DFT results

At the r2SCAN level, hydrogen-occupied oxygen vacancy (one H) in a-In-Sn-Zn-O, metal atomic ratio In:Sn:Zn = 4:1:1 (charge: -1, H–In bonds: 1.74 Å and 2.44 Å, nearest O to H: 2.53 Å) (remark: a learned potential made the glass; this method's wavenumbers just missed their lab check) shows an ω<sub>max</sub> of H (harmonic) of 1633 cm^-1 and a net charge on H by Bader partitioning of -0.37 e. According to r2SCAN, a V_O filled by one H in amorphous Sn-Zn-O, Sn:Zn = 1:1 (q = -1, d(H–Sn) = 1.76 Å, d(H–Zn) = 1.93 Å, d<sub>min</sub>(H···O) = 2.34 Å) (remark: a learned potential made the glass; this method's wavenumbers just missed their lab check) has an ω<sub>max</sub> of H (harmonic) of 1665 cm^-1 and a net charge on H by Bader partitioning of -0.40 e.